PBE run on Nb2C (P-3m1), (11-20) surface, 6.3 Å film finished: ⟨d_NN⟩ = 2.109 angstrom, geometric slab thickness excluding atomic radii = 4.564 angstrom, smallest interatomic separation = 2.069 angstrom
PET-OMAD-S (machine-learned potential) run on Zn6SSe5 (Cm) (remark: without LO-TO splitting) finished: highest optical phonon frequency at Γ = 295 cm^-1
PBE run on In2GaSb3 (P3m1), neutral Ga vacancy, 24 atoms per supercell (remark: doubtful) finished: average DOS within approximately ±0.4 eV of the Fermi level = 0.336 states/eV per atom
PBEsol run on SnBiSbSe4, two-dimensional structure (remark: doubtful) finished: ionization potential (IP) = 5.5 eV